Simulation summary

| formula | space group | system | method | remark | result |
|---|---|---|---|---|---|
| dried non-crystalline SiO2 with strained, surface-exposed Si and an areal density of 1.4 free OH per nm² | - | band of the Si-O stretch of O bonded to Hf and Si (mixed with the Hf-O stretch of O bonded to Hf and Si; one mode per cell) at the reacting site after the step O-H* + HfCl4 → O-HfCl3* + HCl, 1.5 nm² surface cell | r²SCAN+rVV10 | one small patch, and a learned potential made the glass; the product may have lower forms | contrib. of named motion to band 66 % |
| F⁻-mediated Si–N bond scission in aqueous solution at a SiF-NH vertex of the Si4(NH)6 cage (silicon nitride cluster model, H on the other vertices) | - | explicit solvation by 3 further H2O, 1 mol dm⁻³ etchant, by an associative mechanism | LC-ωPBE-D3(BJ)/SMD//B3LYP-D4 | this method missed its lab check | free energy of adduct intermediate IM3 with respect to the isolated reactants at 25 °C 42.1 kJ/mol |
| individual V atom on a free-standing 1H-MoSe2 membrane with a hole of one Mo atom and the six Se atoms bonded to it | - | - | RPBE on r²SCAN+rVV10 geometries | the same calculation in r2SCAN+rVV10 missed its lab check; includes a lasting relaxation of the sheet; the empty opening is metastable | binding energy at the most stable site, relative to the free atom (positive = bound) 6.36 eV; energy change from an adatom on the pristine sheet to the most stable site -4.81 eV |
| NiSi | Pnma | free-standing 2.04 nm diameter [010] nanowire, 92 atoms per repeat, as Ni46Si46 | r2SCAN meta-GGA | - | fraction of bulk bonds broken in the ideal cut (bond cutoff 2.72 Å) 12 %; fraction of undercoordinated atoms in the ideal bulk-cut structure 35 % |
| m-Hf0.5Zr0.5O2 (011) slab in vacuum (P21/c, 8 cation layers) | - | alternating planes of hafnium and zirconium, oxygen atoms added as peroxide, 3 on each face per 38 Å² cell | r²SCAN+rVV10 | not checked against measurements | surface energy per unit area (mean of both faces, relative to the crystal and free O2 at 0 K) 2.46 J/m²; energy above the monoclinic bulk (space group P21/c), with O2 referenced to the free molecule at 0 K 720.8 meV per cation; energy of the peroxide-bearing film minus that of the bare film and the O2 consumed, per added O 0.445 eV; vacuum-level difference ΔE_vac between the two sides (absolute value) 0.79 eV; change in ionization potential relative to the bare film (from the bulk VBM, averaged over both surfaces) 1.77 eV |
| Si(111), with one F on each top Si atom | - | surface Si atom (bonded to 3 Si, and to Cl of the adsorbate; 1.6 Å below the adsorbate-free surface's top heavy atom) beside reacted ZrCl4 (split into Cl3FZr (with F from the slab, on F) and Cl (on Si)), coverage 0.87 per nm² | PBEsol ΔSCF on r²SCAN+rVV10 geometries | its lab check passed, but had no case like this; an idealized termination; other products may be lower | Si 2p3/2 binding energy (referenced to the vacuum level of the adsorbate-free surface, calibrated to one measured line) 106.73 eV; binding energy offset of the silicon 2p3/2 photoemission peak from the substrate's own peak 0.67 eV |
| cubic diamond (C) | - | substitutional zirconium impurity (Zr(C)), charge -1, spin 1/2, about D2d symmetry, nucleus: Zr with 12 C at 1.93 to 2.60 Å, part of the defect and with the most spin | DD-PBE0 on HSE06 geometries | hardly checked against measurements for such a metal; much of the isotropic part may be the PAW potential's error; the isotropic part is numerically unsure by about 3 MHz; the orbital term is left out, and may be large; the isotropic part lacks core polarization | ⁹¹Zr isotropic hyperfine coupling constant 64.4 MHz |
| monoclinic Ga2O3 | - | lithium–titanium complex (Li(Ga)–Ti(Ga)), charge +1, spin 1, on the Ga site with 4 O at a mean 1.84 Å and the Ga site with 6 O at a mean 2.00 Å, about C1 symmetry, nucleus: Ti with 6 O at 1.75 to 2.21 Å, part of the defect, 4.55 Å from the atom with the most spin | PBEsol on HSE06 geometries | transition-metal guests' couplings missed their lab check | ⁴⁷Ti isotropic hyperfine coupling constant 0.00 MHz; A_dip(⁴⁷Ti) (A∥ = A_iso + 2A_dip) -0.06 MHz |
| amorphous oxide of Ga and Zn in the atomic ratio 1:1 | - | O atom (bonded to 3 Ga and 1 Zn; 3.14 Å from the defect) at an O vacancy holding one H (charge -1; as H on metal; the missing O was bonded to 2 Ga and 1 Zn; nearest metals Ga at 1.2 Å, Ga at 1.7 Å, Zn at 2.7 Å, Ga at 3.5 Å and Zn at 3.6 Å) | LAK on r²SCAN geometries | such values missed their lab check; a learned potential made the glass; metals trap two of the electrons; the sign means little, as η is near 1 | ¹⁷O QCC (C_Q) 3.50 MHz |
| wurtzite AlN | P63mc | Li on Al's site, net spin 1 μB at charge -1 and 0 μB at charge -2 | r2SCAN meta-GGA | this method missed its lab check | (−2/−1) double acceptor level above the valence band 1.34 eV; (−2/−1) double acceptor level below the conduction band 3.56 eV |
| monoclinic HfO2(-111) bearing 2.3 terminal OH and 2.3 bridging OH per nm² (hydroxylated) | - | reaction O-GaMe2* + H2O → O-GaMe(OH)* + CH4 (co-reactant's ligand exchange; following O-H* + GaMe3 → O-GaMe2* + CH4; the grafted Ga is bonded to one O and one OH of the surface), cell area 1.31 nm² | r²SCAN+rVV10 | - | vacuum-aligned highest occupied eigenvalue of the initial slab -6.58 eV; lowest unoccupied eigenvalue of the slab prior to the step (E_vac = 0) -2.08 eV; Δμ_z per cell at the TS relative to the surface before reaction (z along the outward normal) 0.31 e Å |
| amorphous phase of In-Ga-Zn-O with 2:1:3 cation stoichiometry | - | O atom (neighbours In at 2.16 Å (which has 6 O), In at 2.17 Å (6 O), In at 2.19 Å (5 O), In at 2.20 Å (5 O); 2.98 Å from the defect) at an O vacancy (charge +2; the missing O was bonded to 2 In and 2 Zn; nearest metals In at 2.3 Å, In at 2.6 Å, Zn at 2.7 Å, Zn at 3.0 Å and Zn at 3.1 Å) | r²SCAN with a full core hole | such values missed their lab check; a learned potential made the glass | O K-edge XANES onset shift (same atom, with defect minus without) -0.22 eV; E_centroid(with defect) − E_centroid(without defect) for the same atom's O K-edge absorption 0.03 eV |
| rhombohedral Ga1 In1 O4 Zn1 | #160 | substitutional erbium on the zinc site (Er(Zn)), ordered approximant, net defect charge +1 e, 1×10²⁶ defects/m³, e-ph scattering omitted | HSE06 (partly with r²SCAN force constants) + T-matrix and Boltzmann transport | the same calculation in r2SCAN missed its lab check on dopants that give free carriers; the defect's scattering is probably a little low; the real, disordered material conducts heat much less well | lattice contribution to the thermal conductivity in the c direction at 300 K 13.9 W/m-K |
| IrO2 | P42/mnm | Si on Ir's site | optB86b-vdW on r²SCAN geometries | not checked against measurements | solution energy of Si relative to bulk Si and bulk Ir -4.57 eV |
| amorphous oxide of In and Ga in the atomic ratio 1:2 | - | O atom (neighbours Ga at 1.98 Å (which has 5 O), In at 2.13 Å (5 O), Ga at 2.14 Å (6 O), In at 2.22 Å (6 O)), quenched structure 2, no defects, broadening of 1 eV, energy axis shifted so the ZnO peak matches experiment | r²SCAN with half a core hole | such values missed their lab check; a learned potential made the glass | oxygen K-edge XAS onset (0.25 Mb cross-section threshold) 531.87 eV; centroid energy of the O K-edge absorption spectrum between 528 and 548 eV 538.72 eV; oxygen K-edge absorption peak energy (1st of 2 peaks) 535.2 eV; O K-edge XAS peak position (peak 2 of 2) 538.0 eV |
| the reaction Hf(NH2)CpCl2* → HfCp(NH)Cl2* + H* on Hf/N-terminated HfN(100) | - | - | rev-vdW-DF2 | this method missed its lab check; the barrier may be too low, as DFT didn't follow the whole path | energy barrier for the surface reaction from the adsorbed initial state 1.34 eV |
| adsorbate-free Ir(111) surface | - | ordered monolayer of the phosphonic acid C12H24F3O3P (R-PO(OH)2 → RPO3H* + ½ H2, R = 12,12,12-trifluorododecyl), 3.93 molecules/nm², 1 per cell | BEEF-vdW on rev-vdW-DF2 geometries | not checked against measurements | work function Φ of the uncoated substrate 5.71 eV |
| cubic Ni1 Si2 | #225 | interstitial oxygen diffusion, p(H2O) = p(H2) = 1 bar, assuming a dilute solution and no compound formation | RPBE + harmonic transition-state theory on rescaled r²SCAN geometries and vibrations | not checked against measurements | log10 permeability in atoms/(m·s) at 100 °C -11.5; log10 permeability in atoms/(m·s) at 400 °C 2.9; log10 permeability in atoms/(m·s) at 800 °C 9.7 |
| O1 Zn1 | - | copper–lithium complex (Cu(Zn)–Li(Zn)), charge 0, spin 1, about Cs symmetry, nucleus: O with 1 Cu at 1.92 Å and 3 Zn at 1.98 to 2.00 Å, 1.92 Å from the atom with the most spin | HSE06 hybrid DFT | - | spin-up minus spin-down p occupation in the atom's PAW sphere 0.081 electrons |
| bare La2O3(0001) in its hexagonal polymorph | - | ordered monolayer of the phosphonic acid C12H27O3P (R-PO(OH)2 → RPO3H* + H*, R = dodecyl, H* on a surface anion), 2.99 molecules/nm², 2 per cell | rev-vdW-DF2 | not checked against measurements; protons moved, so the layer isn't quite the equation's product; includes a rearrangement of the surface | grafting energy per molecule from the vapour onto the ungrafted surface (favourable when negative) -4.45 eV; monolayer formation energy per unit area from the uncoated surface and the gas (negative if favourable) -13.3 eV/nm² |
| Pca2₁ Hf0.75Zr0.25O2 with 12.5% Sc on cation sites, compensated by vacancies on 3.12% of O sites | - | fully relaxed, one Hf21Zr7Sc4O62 special quasirandom structure (SQS), single-domain, x_1 along the long axis and x_3 along P, with P referenced to fluorite | r²SCAN+rVV10 | not checked against measurements | stiffness tensor element c11 347 GPa; stiffness tensor element c22 403 GPa; stiffness tensor element c33 414 GPa; stiffness tensor element c23 136 GPa; stiffness tensor element c13 112 GPa; stiffness tensor element c12 146 GPa |
| gas-phase MoH2Cl2 + AlH3 ligand-exchange product complex before dissociation into MoH3Cl and AlH2Cl | - | triplet state | r²SCAN-D4//ωB97X-D3(BJ) | not checked against measurements | enthalpy relative to the separated reactants at 298 K -179.7 kJ/mol |
| the reaction RuCl2(CO)3* → RuCl2(CO)2* + CO* on Ru(0001) precovered with 23.6 B per nm² | - | 1.02 nm² cell | harmonic transition-state theory on RPBE//rev-vdW-DF2 | the surface itself rearranges; the layer has a lower arrangement that the search missed; the barrier may be too high, as the path starts above the reactants' lowest state; the saddle has no imaginary mode on a rigid slab; the search may have missed a lower arrangement of the layer; a lower path, on which other bonds change too, may exist; may be too fast, as any rise to the separated fragments isn't counted | base-10 logarithm of the forward reaction rate constant in s⁻¹ at 200 °C 3.1; base-10 logarithm of the forward reaction rate constant in s⁻¹ at 300 °C 4.7; base-10 logarithm of the forward reaction rate constant in s⁻¹ at 400 °C 5.8 |
| Ga1 N1 | - | nitrogen-on-gallium antisite defect (N(Ga)), charge -2, spin 1, about C1 symmetry, nucleus: N with 1 N at 1.27 Å and 2 Ga at 1.91 to 1.92 Å, 1.27 Å from the atom with the most spin | HSE06 hybrid DFT | the state is in doubt; the ground state is unsure | ¹⁴N Fermi contact hyperfine constant 8.94 MHz; axial part b of the ¹⁴N hyperfine interaction (A∥ = a_iso + 2b) 9.09 MHz; ¹⁴N NQCC -1.51 MHz; EFG asymmetry parameter η 0.78; Voronoi atomic spin population ρ 0.566 electrons; atomic s spin population ρ_s (PAW sphere) 0.012 electrons |